Relaxed structures from a DFT study of a C vacancy near the interface of nitrided SiO2 on the polar faces of 4H-SiC

They can include metastable forms and reference structures, such as a clean host or a free molecule. Learned potentials proposed many of the starting structures, and made any amorphous part.

A periodic cell (C165H6N26O124Si244), relaxed in HSE06:
565
Lattice="10.6704 11.089 0 -11.524 11.089 0 -0.4669 -0.38 26.8402" pbc="T T T"
C -3.529 11.799 0.56
C 7.568 11.803 0.562
C 3.298 7.31 0.702
C 0.21 7.961 0.688
C -9.485 13.165 0.725
C 1.61 13.163 0.734
C 2.861 18.397 0.725
C -0.217 19.048 0.716
C -0.962 2.953 0.816
C -4.759 6.529 0.772
C -1.388 14.039 0.823
C -5.176 17.625 0.766
C 1.223 5.079 0.873
N -2.72 8.799 0.914
N 8.391 8.805 0.932
N -5.687 9.576 0.894
N 5.418 9.583 0.898
N -0.546 10.983 0.921
N 10.553 10.984 0.928
N -6.51 12.478 0.945
C 0.792 16.162 0.895
N -1.846 5.837 1.03
N -8.643 10.262 0.971
N 2.459 10.265 0.965
N 4.587 12.482 0.955
N -4.42 14.71 0.994
N 6.671 14.71 0.997
N -7.318 15.393 0.987
N 3.769 15.388 1.006
N -2.267 16.926 1.039
Si -6.069 7.867 1.313
Si 5.037 7.872 1.306
Si 1.999 8.566 1.344
Si -1.047 9.301 1.314
Si -3.99 10.018 1.279
Si 7.115 10.024 1.286
Si -1.789 12.234 1.329
Si 9.308 12.237 1.327
Si -1.462 20.395 1.341
Si 0.773 3.353 1.43
Si 2.955 5.536 1.435
Si -3.049 7.089 1.424
Si -6.952 10.769 1.385
Si 4.148 10.774 1.389
Si -9.939 11.429 1.381
Si 1.157 11.426 1.38
Si -4.834 13.002 1.368
Si 6.262 13.005 1.375
Si -7.754 13.697 1.373
Si 3.338 13.692 1.39
Si 0.344 14.433 1.448
Si -5.671 15.885 1.45
Si -3.465 18.182 1.431
Si 1.564 19.659 1.375
Si -2.319 4.149 1.451
Si -0.156 6.267 1.476
Si -2.741 15.237 1.456
Si 5.418 15.88 1.462
Si 2.521 16.621 1.456
Si -0.581 17.352 1.5
C -6.106 7.787 3.224
C 5.003 7.791 3.216
C 1.997 8.513 3.239
C -0.97 9.253 3.223
C -3.969 10.041 3.206
C 7.14 10.046 3.21
C -1.837 12.232 3.231
C 9.263 12.237 3.225
C 0.753 3.362 3.292
C -2.264 4.1 3.315
C 2.891 5.586 3.3
C -0.116 6.309 3.324
C -3.119 7.069 3.296
C -6.952 10.745 3.265
C 4.149 10.747 3.272
C -9.935 11.499 3.267
C 1.156 11.48 3.267
C -4.807 12.955 3.256
C 6.292 12.958 3.265
C -7.799 13.707 3.26
C 3.29 13.693 3.283
C 0.324 14.433 3.313
C -2.686 15.188 3.32
C -5.656 15.94 3.311
C 5.43 15.929 3.325
C 2.455 16.671 3.322
C -0.541 17.391 3.348
C -3.532 18.165 3.302
C 1.559 19.616 3.28
C -1.376 20.354 3.26
Si 0.304 1.637 3.878
Si 2.462 3.852 3.909
Si -0.549 4.585 3.92
Si -3.539 5.34 3.936
Si 4.592 6.081 3.913
Si 1.595 6.804 3.912
Si -1.408 7.554 3.913
Si -4.4 8.31 3.878
Si 6.708 8.314 3.878
Si -7.388 9.022 3.891
Si 3.715 9.02 3.876
Si 0.724 9.751 3.884
Si -2.26 10.498 3.86
Si 8.848 10.504 3.872
Si -5.25 11.241 3.896
Si 5.857 11.242 3.898
Si -8.223 11.987 3.887
Si 2.864 11.97 3.908
Si -0.124 12.703 3.9
Si -3.112 13.452 3.903
Si 7.991 13.452 3.908
Si -6.082 14.2 3.897
Si 5.006 14.188 3.917
Si 2.03 14.931 3.933
Si -0.971 15.661 3.941
Si -3.956 16.435 3.936
Si 4.157 17.164 3.927
Si 1.165 17.897 3.94
Si -1.821 18.648 3.934
Si 0.311 20.886 3.945
C 0.29 1.675 5.748
C 2.455 3.859 5.789
C -0.558 4.608 5.79
C -3.541 5.331 5.813
C 4.59 6.079 5.796
C 1.589 6.807 5.799
C -1.416 7.554 5.797
C -4.41 8.289 5.783
C 6.706 8.295 5.784
C -7.392 9.018 5.796
C 3.715 9.014 5.781
C 0.724 9.745 5.779
C -2.271 10.488 5.764
C 8.851 10.493 5.775
C -5.262 11.234 5.8
C 5.858 11.233 5.796
C -8.19 12.016 5.758
C 2.866 11.969 5.799
C -0.127 12.7 5.789
C -3.111 13.445 5.793
C 8.002 13.441 5.803
C -6.063 14.213 5.777
C 5.014 14.185 5.804
C 2.023 14.931 5.814
C -0.971 15.662 5.817
C -3.95 16.432 5.813
C 4.152 17.16 5.811
C 1.158 17.906 5.826
C -1.815 18.651 5.817
C -10.339 9.853 5.898
Si 0.724 3.389 6.38
Si -2.26 4.093 6.406
Si 2.882 5.583 6.408
Si -0.131 6.328 6.405
Si -3.122 7.057 6.421
Si -6.11 7.792 6.43
Si 5.003 7.796 6.422
Si 2.009 8.525 6.423
Si -0.987 9.27 6.414
Si -3.983 10.006 6.413
Si 7.143 10.007 6.417
Si -6.984 10.747 6.424
Si 4.148 10.736 6.419
Si 1.156 11.463 6.403
Si -1.837 12.202 6.399
Si 9.299 12.203 6.405
Si -4.818 12.956 6.418
Si 6.296 12.951 6.426
Si -7.759 13.731 6.384
Si 3.308 13.693 6.42
Si 0.312 14.425 6.418
Si -2.688 15.177 6.413
Si -5.657 15.934 6.421
Si 5.426 15.917 6.43
Si 2.448 16.662 6.431
Si -0.552 17.396 6.426
Si -3.531 18.155 6.43
Si -9.884 11.694 6.471
Si 1.579 19.632 6.464
Si -1.386 20.375 6.45
C -1.275 1.054 8.286
C 0.723 3.386 8.254
C -2.259 4.079 8.275
C -5.246 4.816 8.316
C 2.881 5.577 8.283
C -0.137 6.325 8.28
C -3.122 7.042 8.312
C -6.122 7.773 8.32
C 4.998 7.782 8.312
C 2.003 8.517 8.319
C -0.995 9.266 8.306
C -4.016 9.996 8.306
C 7.146 9.988 8.31
C -7.099 10.74 8.325
C 4.149 10.724 8.314
C 1.157 11.448 8.282
C -1.845 12.185 8.276
C -4.839 12.939 8.305
C 6.323 12.936 8.313
C -7.762 13.728 8.255
C 3.322 13.68 8.297
C 0.312 14.408 8.298
C -2.705 15.162 8.284
C -5.672 15.916 8.307
C 2.452 16.631 8.307
C -0.568 17.358 8.3
C -3.542 18.124 8.321
C -1.407 20.294 8.334
C 1.56 19.544 8.352
Si -9.497 13.163 8.646
Si -0.981 2.824 8.85
Si -3.953 3.586 8.933
Si 4.145 4.341 8.933
Si 1.167 5.116 8.873
Si -1.826 5.802 8.925
Si -4.83 6.544 8.947
Si 0.285 8.03 8.945
Si -2.708 8.773 8.938
Si 5.431 9.495 8.948
Si -0.548 10.982 8.934
Si -3.554 11.713 8.931
Si 7.626 11.695 8.939
Si 4.595 12.444 8.941
Si -6.562 12.45 8.927
Si 1.617 13.155 8.889
Si -1.435 13.914 8.867
Si -4.405 14.67 8.932
Si 0.738 16.161 8.898
Si -2.265 16.872 8.94
Si -5.251 17.633 8.944
Si -7.815 7.253 8.975
Si 3.29 7.286 8.95
Si -5.745 9.5 8.952
Si 2.434 10.234 8.954
Si -11.498 10.84 9.031
Si 3.723 15.402 8.954
Si -0.148 19.051 8.971
Si -3.112 19.841 8.957
Si -8.854 10.168 9.057
C -9.503 13.072 10.602
C -1.016 2.814 10.695
C 1.166 5.089 10.729
C 1.622 13.142 10.748
C -1.443 13.909 10.714
C -3.956 3.586 10.825
C -1.825 5.79 10.823
C -4.824 6.534 10.84
C -2.69 8.77 10.829
C -5.698 9.47 10.847
C 5.416 9.473 10.847
C -0.537 10.981 10.837
C -3.543 11.71 10.826
C 7.571 11.705 10.831
C -6.541 12.43 10.818
C 4.573 12.442 10.833
C -4.395 14.669 10.825
C -7.389 15.398 10.837
C 0.737 16.177 10.758
C -2.259 16.869 10.84
C -5.255 17.617 10.838
C -3.115 19.845 10.846
C -7.821 7.244 10.878
C 3.278 7.26 10.854
C 0.277 8.009 10.851
C -8.683 10.18 10.931
C 2.425 10.219 10.863
C -11.646 10.949 10.9
C 3.723 15.401 10.861
C -0.155 19.075 10.88
Si 0.742 3.292 11.073
Si 0.303 14.404 11.144
Si -1.388 1.127 11.439
Si -2.227 4.049 11.42
Si -3.107 7.036 11.428
Si -3.988 9.987 11.447
Si -1.821 12.218 11.432
Si -4.836 12.945 11.43
Si 6.28 12.949 11.434
Si -7.844 13.653 11.399
Si -2.666 15.133 11.436
Si -3.542 18.114 11.442
Si -5.23 4.808 11.476
Si 2.84 5.526 11.473
Si -0.118 6.262 11.47
Si -6.117 7.735 11.498
Si 4.984 7.739 11.488
Si -9.121 8.452 11.521
Si 1.983 8.484 11.479
Si -0.983 9.27 11.469
Si 7.121 9.985 11.458
Si -6.966 10.705 11.47
Si 4.142 10.715 11.459
Si -9.943 11.451 11.511
Si 1.163 11.471 11.501
Si 3.282 13.673 11.461
Si -5.669 15.892 11.469
Si 2.416 16.605 11.5
Si -0.554 17.336 11.502
Si -1.417 20.331 11.507
C 0.758 3.285 12.807
C 0.304 14.397 12.867
C -1.37 1.158 13.334
C -2.186 4.033 13.334
C -3.097 7.044 13.291
C -3.994 9.994 13.333
C 7.108 9.996 13.342
C 4.137 10.698 13.348
C -1.802 12.242 13.329
C -4.849 12.955 13.299
C 6.26 12.961 13.303
C -7.848 13.674 13.324
C -3.531 18.128 13.305
C -5.188 4.816 13.39
C 2.823 5.484 13.409
C -0.124 6.233 13.419
C -6.131 7.705 13.418
C 4.965 7.707 13.407
C -9.137 8.452 13.396
C 1.966 8.468 13.363
C -0.988 9.297 13.377
C -6.964 10.693 13.357
C 3.261 13.684 13.368
C -2.627 15.118 13.351
C -5.625 15.903 13.382
C 2.395 16.568 13.437
C -1.419 20.375 13.406
C -9.935 11.487 13.493
C 1.163 11.489 13.487
C -0.561 17.314 13.454
Si 2.214 3.715 13.841
Si -0.359 4.358 13.839
Si 0.362 1.823 13.868
Si -2.687 2.346 13.916
Si -3.424 5.315 13.91
Si -1.417 7.564 13.944
Si -7.418 8.963 13.937
Si 3.681 8.968 13.919
Si -2.301 10.537 13.937
Si 8.8 10.541 13.948
Si -5.275 11.235 13.941
Si 5.827 11.239 13.941
Si -0.074 12.908 13.887
Si -3.126 13.427 13.915
Si 1.78 14.802 13.884
Si -0.806 15.445 13.896
Si -3.865 16.399 13.921
Si 4.548 5.946 14.041
Si -4.397 8.248 13.963
Si 6.695 8.249 13.967
Si -8.194 11.962 13.993
Si 2.907 11.962 14.001
Si -6.116 14.198 13.964
Si 4.996 14.202 13.985
Si -1.853 18.646 13.969
Si -6.544 5.943 14.054
Si 1.566 6.714 14.069
Si -10.385 9.721 14.077
Si 0.716 9.726 14.058
Si 1.134 17.793 14.1
C 0.737 3.293 15.13
C 0.301 14.362 15.18
H -4.376 8.244 15.443
H 6.704 8.246 15.447
O -3.126 5.435 15.521
O 3.483 8.925 15.541
O -3.562 16.519 15.534
O -2.71 2.187 15.555
O -7.616 8.923 15.559
O -2.557 10.724 15.57
O 8.544 10.735 15.579
O 3.212 12.048 15.623
O -7.89 12.059 15.615
O -3.143 13.265 15.553
O 4.546 5.667 15.682
N -1.583 7.758 15.657
N -5.23 11.494 15.681
N 5.871 11.497 15.683
N -6.168 14.187 15.727
N 4.945 14.184 15.747
O 4.128 16.753 15.694
N -2.022 18.842 15.679
N 1.631 6.779 15.849
N 0.737 9.411 15.802
N 0.303 20.498 15.821
N 1.201 17.864 15.877
H 0.711 3.279 16.216
Si -3.609 11.832 16.182
Si 7.491 11.844 16.184
Si -8.974 8.421 16.293
Si 2.128 8.421 16.274
Si 4.626 12.548 16.286
Si -6.474 12.552 16.277
H 0.284 14.332 16.267
Si -2.097 6.302 16.418
Si -2.536 17.385 16.436
O -0.728 5.427 16.692
Si -0.614 8.761 16.686
Si -6.518 15.576 16.719
Si 4.591 15.574 16.731
O -1.164 16.514 16.712
Si -1.05 19.845 16.703
Si 0.614 6.244 17.17
Si 0.179 17.331 17.193
O -4.968 5.168 17.705
O -2.866 6.753 17.735
O 0.032 7.669 17.71
O -5.41 16.256 17.703
O -0.403 18.758 17.731
O -8.524 8.43 17.821
O 2.582 8.418 17.802
O -1.304 9.686 17.818
O -3.612 11.948 17.76
O 7.483 11.962 17.762
O -7.605 15.012 17.825
O 3.503 15.014 17.837
O -3.306 17.835 17.751
O -1.752 20.767 17.831
O -6.62 12.606 17.892
O 4.473 12.599 17.901
Si -4.211 6.34 18.514
Si -4.653 17.421 18.524
O 1.157 5.651 18.604
O 0.726 16.738 18.623
O -5.121 7.669 18.689
O 5.961 7.661 18.701
Si -7.528 13.669 18.743
Si 3.566 13.667 18.748
O 0.291 0.64 18.812
O -0.162 11.749 18.829
O 2.081 13.071 18.942
O -9.008 13.067 18.95
Si -1.084 10.465 19.211
Si -1.508 21.558 19.214
Si 2.461 8.854 19.335
O -5.079 10.333 19.304
O 6.037 10.329 19.303
Si -3.905 11.456 19.259
Si 7.196 11.468 19.261
Si -8.631 8.849 19.359
O -9.016 10.417 19.398
O 2.055 10.417 19.35
Si -9.8 11.824 19.564
Si 1.287 11.828 19.554
Si -5.56 8.831 19.73
Si 5.532 8.835 19.732
O -2.534 10.803 19.762
O 8.579 10.847 19.771
O -3.649 5.806 19.923
O -4.088 16.886 19.933
Si 0.683 6.375 20.019
O -7.148 8.754 19.976
O 3.941 8.784 19.963
Si 0.25 17.465 20.035
O -0.952 6.203 20.121
O 1.427 7.837 20.072
O -4.101 12.799 20.13
O 6.979 12.808 20.131
O -1.386 17.295 20.125
O 0.999 18.924 20.091
O -6.909 13.872 20.213
O 4.176 13.864 20.222
O -0.377 9.826 20.563
O -0.806 20.916 20.566
Si -2.29 5.505 20.747
Si -2.721 16.592 20.75
O -2.175 3.877 20.847
O -2.598 14.964 20.845
O -4.875 8.465 21.137
O 6.199 8.466 21.146
O -10.117 11.972 21.159
O 1 11.961 21.155
Si -3.188 2.701 21.326
Si -3.608 13.786 21.325
O 1.193 5.674 21.393
O 0.753 16.765 21.412
Si -6.399 13.702 21.733
Si 4.694 13.702 21.74
Si -10.892 10.698 21.828
Si 0.212 10.695 21.825
O -4.979 14.47 21.871
O 6.112 14.475 21.875
O -2.533 6.103 22.219
O -3.476 10.418 22.161
O 7.616 10.413 22.155
O -6.083 12.169 22.169
O 5.016 12.17 22.177
O -2.952 17.19 22.224
O -2.468 1.834 22.493
Si -4.478 9.209 22.496
Si 6.612 9.208 22.501
O -2.889 12.926 22.497
O -7.529 14.219 22.748
O -0.574 0.071 22.772
O -9.836 9.943 22.798
O 1.259 9.938 22.803
O -0.993 11.168 22.765
O 3.566 14.219 22.758
Si 1.295 5.789 22.997
Si -2.55 11.426 23.003
Si 8.539 11.422 23
Si 0.865 16.876 23.015
O -5.76 9.821 23.257
O 5.34 9.824 23.273
O 7.348 8.148 23.425
O -3.75 8.151 23.427
O 1.847 4.38 23.528
Si -3.364 6.6 23.489
O 2.336 6.931 23.457
Si -6.228 11.331 23.544
O 1.413 15.462 23.537
Si -3.784 17.688 23.493
O 1.914 18.011 23.475
Si 4.865 11.334 23.553
O -4.7 5.71 23.692
O -0.09 6.117 23.749
O -5.115 16.791 23.689
O -0.515 17.213 23.774
O -7.787 11.31 23.882
O 3.305 11.312 23.883
Si 3.195 3.673 24.031
Si 2.763 14.761 24.038
Si -9.059 10.375 24.159
Si 2.036 10.374 24.163
O -2.895 11.11 24.569
O 8.187 11.109 24.566
O -6.517 7.328 24.702
O 4.586 7.325 24.672
O 4.204 4.692 24.777
Si -5.807 5.877 24.845
Si 5.297 5.876 24.836
O -2.453 6.542 24.802
Si -8.111 7.537 24.812
Si 2.993 7.537 24.792
O -5.37 11.959 24.788
O 5.717 11.967 24.798
O 3.768 15.785 24.784
O -2.878 17.637 24.81
O -8.542 9.069 24.929
O 2.56 9.067 24.927
Si -0.968 6.059 25.106
O -10.007 11.244 25.129
O 1.09 11.243 25.135
O -8.871 13.643 25.065
O 2.228 13.64 25.075
Si -1.397 17.151 25.127
O -0.043 2.183 25.229
O -0.467 13.274 25.236
O -2.814 2.369 25.364
O -3.237 13.456 25.369
O -1.119 4.482 25.487
Si -3.91 11.958 25.522
Si 7.181 11.961 25.524
O -1.548 15.573 25.5
Si 1.435 1.673 25.688
Si 1.009 12.76 25.696
Si -1.357 2.923 25.84
Si -1.781 14.011 25.848
O 2.555 6.732 26.138
O -0.296 7.154 26.135
O -4.994 5.884 26.232
O -5.415 16.989 26.224
O 2.108 17.833 26.161
O -0.73 18.245 26.163
H 0.797 4.71 26.624
H 0.364 15.791 26.646
